First-principles data

## pristine Cu(111), tetrakis(dimethylamido)hafnium adsorbed on a full inhibitor layer of pyrrole (bound by pyrrole → C4H4N* + ½ H2; 4.0 per nm²), less one molecule per cell,, A = 1.48 nm² per cell
transition-state theory on r2SCAN+rVV10 results
remark: not checked against measurements; the inhibitors move aside, over an unknown barrier; with estimated vibrations
Arrhenius activation energy of molecular desorption (250 °C): 1.22 eV
log10 of the prefactor of molecular desorption in s⁻¹ (250 °C): 22.3
log10 of the rate constant of molecular desorption in s⁻¹ (150 °C): 7.8
log10 of the rate constant of molecular desorption in s⁻¹ (250 °C): 10.6
log10 of the rate constant of molecular desorption in s⁻¹ (350 °C): 12.4

## adsorbed layer of B atoms on Co(0001), in-plane cell area 0.85 nm²
rev-vdW-DF2 results
remark: the surface itself rearranges; lies above a mixture of thinner and denser layers in rev-vdW-DF2
work function (16.5 per nm²): 5.70 eV
mean Bader charge per adsorbate (16.5 per nm²): -0.10 e
work function (18.8 per nm²): 5.64 eV
mean Bader charge per adsorbate (18.8 per nm²): -0.10 e

## single Ru interstitial in amorphous SiO2 containing one OH group for every six Si atoms, charge state 0, averaged over the lowest-energy site in each cell
DFT-r2SCAN results
remark: not checked against measurements; the glass is a bond-switching model
solution energy (against bulk Ru): 4.12 eV
solution energy (against a free Ru atom): -2.15 eV

## InGaZnO4 in a low-density amorphous state at 4.75 g/cm³, O atom (bonded to 2 Ga and 1 Zn at 1.85 to 2.04 Å), undefected host, quenched structure no. 1
r2SCAN with semicore states results
remark: such values missed their lab check; a learned potential made the glass
quadrupole coupling C_Q of ¹⁷O: 4.28 MHz

## amorphous SiO2 with 4.1 OH per nm², reaction O-H* + HfCp(OMe)3 → O-Hf(C5H5)(OMe)2* + MeOH (HfCp(OMe)3 = (cyclopentadienyl)trimethoxohafnium) at a full inhibitor layer of acetic acid (bound by AcOH + OH* → C2H3O2* + H2O; 3.4 per nm²), 1.45 nm² cell, gas at 10 Pa
transition-state theory on ωB97M-V//r2SCAN+rVV10 results
remark: not checked against measurements; one patch of a glass that a learned potential made; the slab has a lower form; with estimated vibrations
Arrhenius activation energy of the reaction from the adsorbed state (250 °C): 0.48 eV
log10 of the rate constant of the reaction from the adsorbed state in s⁻¹ (250 °C): 8.5
log10 of the reverse rate constant in s⁻¹ (250 °C): 8.9
log10 of the reaction probability per collision (250 °C): -6.4

## adsorbed RuCl2(CO)2 on Ru(0001)
r2SCAN+rVV10//rev-vdW-DF2 results
remark: the same calculation in rev-vdW-DF2 missed its lab check
formation energy (against Ru(s), CH4(g), H2O(g), HCl(g) and H2(g)): -0.19 eV

## Ge (Fd-3m) with In on 1.85% of the Ge sites (8.1×10²⁰ cm⁻³), periodic array of neutral dopants, at the undoped r2SCAN lattice, no spin-orbit coupling, conduction band edge taken at L
DFT-r2SCAN results
remark: not checked against measurements
Fermi level below the valence band edge (undoped host with as many holes in rigid bands): 0.364 eV
density of states at the Fermi level (undoped host with as many holes in rigid bands): 3.7e+21 per eV per cm³

## the gas-phase reaction TaEt5 + HF → TaEt4F + C2H6
r2SCAN-D4//PBE0-D3(BJ) results
reaction enthalpy at 298 K: -230.0 kJ/mol

## loss of Cl⁻ from ScCl3 on gas-phase electron attachment to leave neutral ScCl2
ωB97M-V//ωB97X-D3(BJ) results
remark: not checked against measurements; unsure, as CCSD(T) disagrees
thermochemical threshold energy at 0 K: 1.51 eV

## O_i point defect near the interface of a-HfO2 on a-In3GaZn2O8, at a depth of 5.9 Å in amorphous HfO2 from interface 1, bonded to 2 Hf + 1 O for q = +2 and to 3 Hf for q = -2
DFT-HSE06 results
remark: one site in one model; the glass itself may hold the carrier; includes a wider rearrangement of the stack; the defect moves or rebonds away from this site; not converged with the cell's size; this method missed its lab check
transition level above valence band of amorphous HfO2 (0/-2): 1.94 eV
transition level below conduction band of amorphous HfO2 (0/-2): 3.61 eV

## otherwise adsorbate-free GaN(10-10) surface, reaction Ga(CH3)2* + H* → GaCH3* + CH4(g) (elimination from an adsorbed fragment; the group's CH3 leaves with the other site's H) at two bonded surface atoms (Ga-H and N-Ga(CH3)2), A = 1.32 nm² per surface cell
rev-vdW-DF2//r2SCAN+rVV10 results
remark: not checked against measurements
reaction energy (to the separated products): 0.67 eV
reaction energy (to the adsorbed products, before desorption): 0.46 eV
desorption energy of the gaseous product: 0.20 eV

## H–Si(100)-2×1 (two H per dimer, one on each Si), ordered monolayer of the alkene C14H25F3 (Si-H* + R-CH=CH2 → Si-CH2CH2R*, R = 12,12,12-trifluorododecyl), 3.38 molecules per square nanometre, with 2 in the computational cell
r2SCAN+rVV10 on rev-vdW-DF2 geometries results
remark: this kind of calculation missed its lab check; such changes were mostly too negative
change in work function on coating (the step in the vacuum level, with no band bending): 0.52 eV

## baddeleyite-type HfO2, Cu_i center, charge 0, spin 1/2, about C1 symmetry, nucleus: Cu with 4 O at 1.95 to 2.37 Å and 4 Hf at 2.57 to 2.74 Å, part of the defect and with the most spin
r2SCAN on HSE06 geometries results
remark: not checked against measurements; this charge is never the stable one
quadrupole coupling eQVzz/h of ⁶³Cu: -39.5 MHz

## RhSi (P2_13), freestanding nanowire (growth direction [110], diameter 0.44 nm), longitudinal transport at 300 K, one 8-atom Rh4Si4 unit per period
PBEsol + non-self-consistent spin-orbit coupling on rescaled r2SCAN geometries results
remark: not checked against measurements; partly reconstructed from the ideal cut
ballistic conductance (Fermi level shifted by -0.2 eV): 1.09 G₀
ballistic conductance (Fermi level shifted by -0.1 eV): 1.25 G₀
ballistic conductance (Fermi level shifted by +0.1 eV): 1.02 G₀
ballistic conductance (Fermi level shifted by +0.2 eV): 0.990 G₀

## Mo5Si3 (I4/mcm), Si on Mo's site, the 4b Mo site
r2SCAN + dilute-defect thermodynamics results
remark: not checked against measurements
effective formation energy at low temperature (stoichiometric crystal): 1.68 eV

## gallium-doped tetragonal ZrO2 (space group P42/nmc) with Ga on 6.25% of its cation sites and compensating vacancies on 1.56% of its O sites, coherent with the (001) plane of the polar phase at +1% biaxial strain, in its own most stable orientation, one SQS supercell (Zr30Ga2O63)
r2SCAN+rVV10 results
remark: not checked against measurements; the tetragonal cell is distorted, and is tetragonal only on average
shortest edge of the pseudocubic cell: 5.050 Å
middle edge of the pseudocubic cell: 5.101 Å
longest edge of the pseudocubic cell: 5.314 Å

## an isolated pair of neutral Ca and Cu atoms, lowest electronic state found, head-on collision, by centre-of-mass energy
scalar-relativistic ωB97M-V results
remark: not checked against measurements
distance of closest approach (at 1000 eV): 0.512 Å
distance of closest approach (at 3000 eV): 0.3437 Å

## clean (110) surface of NiAl, F atom (bonded to Al of the surface) of reacted CF (split into C (on Al and Ni) and F (on Al)), surface concentration Γ = 1.08 nm⁻²
RPBE ΔSCF on r2SCAN+rVV10 geometries results
remark: its lab check passed, but had no case like this; other products may be lower
core-level F 1s binding energy (from the Fermi level, calibrated to one measured line): 683.39 eV

## sulfur–tin neutral-atom pair in isolation, different orbitals for different spins, lowest state found
scalar-relativistic r2SCAN results
net number of unpaired spins (0.25 Å apart): 0.00
net number of unpaired spins (0.3 Å apart): 0.00
net number of unpaired spins (0.35 Å apart): 0.00
net number of unpaired spins (0.4 Å apart): 2
net number of unpaired spins (0.45 Å apart): 2
net number of unpaired spins (0.5 Å apart): 2

## MgO (Fm-3m), interstitial Zn, with the pure elements as reservoirs
rev-vdW-DF2 with HSE06 band edges results
remark: a lower state may be missing; not checked against measurements
formation energy with Fermi level in mid gap: 7.30 eV
most stable charge with Fermi level in mid gap: 2 e

## Ti(HBr)(NH2)Br* dissociation into Ti(NH2)Br* and HBr* on the N/Ti-terminated TiN(100) surface
harmonic transition-state theory on rev-vdW-DF2 results
remark: this method missed its lab check on barriers; freeing the products takes more than this barrier; a reactant or product has no intact minimum
log10 of the forward rate constant in s⁻¹ (200 °C): 11.4
log10 of the forward rate constant in s⁻¹ (300 °C): 11.7
log10 of the forward rate constant in s⁻¹ (400 °C): 11.9

## dissociation of cyclic CH(SiCl3)CHCHCHCH* into (Cp)* + SiCl3* on Si-terminated TaSi2(10-12)
harmonic transition-state theory on RPBE//rev-vdW-DF2 results
log10 of the forward rate constant in s⁻¹ (200 °C): -4.1
log10 of the forward rate constant in s⁻¹ (300 °C): -1.0
log10 of the forward rate constant in s⁻¹ (400 °C): 1.2
log10 of the backward rate constant in s⁻¹ (300 °C, per site at unit coverages): -3.6
log10 of the reaction probability per collision from the gas (300 °C): -21.3

## 4H-CSi, Co_Si center, 4H polytype, charge -2, spin 3/2, on the hexagonal site of Si, about C3v symmetry, nucleus: C with 3 Si at 1.82 to 1.83 Å and 1 Co at 2.02 Å, 2.02 Å from the atom with the most spin, mean of 3 alike
r2SCAN on HSE06 geometries results
remark: in a test radical the isotropic part was over 25% off the all-electron value
isotropic ¹³C hyperfine coupling a: 2.70 MHz
axial ¹³C hyperfine coupling b (A∥ = a + 2b): 2.66 MHz

## Al(CH3)F2* → AlF2* + CH3* on Al-terminated Al3Ti(110)
harmonic transition-state theory on r2SCAN+rVV10//rev-vdW-DF2 results
remark: the same calculation in rev-vdW-DF2 missed its lab check on barriers
log10 of the forward rate constant in s⁻¹ (200 °C): 6.6
log10 of the forward rate constant in s⁻¹ (300 °C): 7.8
log10 of the forward rate constant in s⁻¹ (400 °C): 8.5
log10 of the backward rate constant in s⁻¹ (300 °C, per site at unit coverages): 12.9
log10 of the reaction probability per collision from the gas (300 °C): 0.0

## alpha-Al2O3 (R-3c), N on O's site next to N on O's site, in its lowest form at each charge
DFT-HSE06 results
remark: the supercell may bias an open shell's anisotropy; not checked against measurements
lowest principal value of the elastic dipole (positive if it expands the crystal) (charge +1, Fermi level at the valence band top): 0.7 eV
middle principal value of the elastic dipole (positive if it expands the crystal) (charge +1, Fermi level at the valence band top): 8.8 eV
highest principal value of the elastic dipole (positive if it expands the crystal) (charge +1, Fermi level at the valence band top): 17.0 eV

## CH3* on Al-terminated γ-TiAl(110), in-plane cell area 1.37 nm²
optB88-vdW//rev-vdW-DF2 results
remark: not checked against measurements; the surface itself rearranges
mean adsorption energy per adsorbate (negative if bound) (2.9 per nm²): -1.98 eV
mean adsorption energy per adsorbate (negative if bound) (5.8 per nm²): -2.01 eV
mean adsorption energy per adsorbate (negative if bound) (7.3 per nm²): -1.98 eV
mean adsorption energy per adsorbate (negative if bound) (10.2 per nm²): -1.90 eV

## cubic O3Sc2 (Ia-3), Zr_Sc center, Wyckoff 8a site, 6-fold coordinated by O, mean neighbour distance 2.12 Å
DFT-HSE06 results
remark: a charge may not be stable; this method missed its lab check on levels
emission width at 300 K (hole capture at charge 0): 0.68 eV

## (Sc, Sb) co-doped TiO2 in the α-PbO2 structure (4 Sc and 4 Sb on Ti sites per 8 f.u.), minimum-energy configuration among those examined, at zero applied stress
r2SCAN+rVV10 results
remark: this method missed its lab check; these methods wrongly put other TiO2 phases below rutile; the α-PbO2-type cell's phonons weren't tested
energy relative to the rutile phase: -18.0 meV per formula unit

## one Mg atom on free-standing monolayer h-BN with a four-atom hole (one N and its three neighbours) whose 6 rim atoms each carry one H
r2SCAN+rVV10 results
remark: this method missed its lab check
binding energy (at its deepest site, against the free atom, positive if bound): 0.19 eV
energy relative to the free atom (at the transition state for passing through): 1.60 eV
energy relative to bulk Mg (at its deepest site): 1.62 eV
energy relative to bulk Mg (at the transition state for passing through): 3.42 eV
energy relative to an adatom on the pristine sheet (at its deepest site): -0.05 eV
energy relative to an adatom on the pristine sheet (at the transition state for passing through): 1.75 eV

## NiSi(010) (clean surface, Pnma indexing, b = shortest axis), N atom (bonded to H and 2 C, and to Si of the surface) of intact adsorbed HNEtMe, surface concentration Γ = 0.89 nm⁻²
PBEsol ΔSCF on r2SCAN+rVV10 geometries results
remark: not checked against measurements; the thin slab distorts; the surface is metastable, as it has a lower form
core-level N 1s binding-energy shift (relative to N bonded to H and 2 C in gaseous HNEtMe, after adding the adsorbate-free surface's work function): 0.91 eV

## MoF2Cl2⁻ + F dissociation channel of electron attachment to an isolated MoF3Cl2 molecule
PBE0-D3(BJ)//ωB97X-D3(BJ) results
remark: not checked against measurements
thermochemical threshold energy at 0 K: 1.10 eV

## the aqueous cleavage of the Si-O bond of SiH2(SiH3)-OH (a cluster model of silicon) by HF, 3 further explicit waters, etchant at 1 mol/L, associative path
r2SCAN-D4/SMD//B3LYP-D4 results
remark: this method missed its lab check
Gibbs energy of the reactant complex relative to the separated reactants (25 °C): 15.9 kJ/mol
Gibbs energy of the first intermediate relative to the separated reactants (adduct, 25 °C): 48.0 kJ/mol
Gibbs energy of the second intermediate relative to the separated reactants (adduct, 25 °C): 12.8 kJ/mol
Gibbs energy of the product complex relative to the separated reactants (25 °C): 12.1 kJ/mol